First-principles data

Co5RhS8 (space group F-43m, no. 216) by r2SCAN → modulus of rigidity (G) 58.1 GPa, Young's modulus 149 GPa, Poisson ratio (ν) 0.28, mass per unit volume 5.14 g/cm3, hydrostatic bulk modulus 114 GPa, elastic anisotropy (universal index) 0.01